{"compound": "hydroxylated α-Al2O3(0001) slab carrying 15.3 bridging OH groups per square nanometer of surface", "system": "C atom (in a molecule with no bond to the surface; bonded to N and 2 C; C-N 1.36 Å, C-C 1.40 to 1.41 Å) of intact adsorbed benzotriazole, adsorption density 0.73 nm⁻²", "method": "r²SCAN ΔSCF on r²SCAN+rVV10 geometries", "remark": "not checked against measurements", "core-level C 1s binding-energy shift (relative to C bonded to N and 2 C in gaseous benzotriazole, 1.36, 1.39 and 1.41 Å from its heavy neighbours) [eV]": -1.33, "initial-state part of the C 1s shift (relative to C bonded to N and 2 C in gaseous benzotriazole, 1.36, 1.39 and 1.41 Å from its heavy neighbours) [eV]": -0.48, "final-state (screening) part of the C 1s shift (relative to C bonded to N and 2 C in gaseous benzotriazole, 1.36, 1.39 and 1.41 Å from its heavy neighbours) [eV]": -0.85}